DFT results

r2SCAN with spin–orbit coupling predicts that Ca1 In4 Ni1 [Cmcm] (remark: not checked against measurements) has an electron-phonon coupling constant λ of 0.312, a transport e-ph coupling strength in the a direction, λtr,a of 0.299, a transport electron-phonon coupling constant λtr along b of 0.322, a λtr along the c axis of 0.329 and an ωln (log-averaged phonon frequency) of 10.5 meV.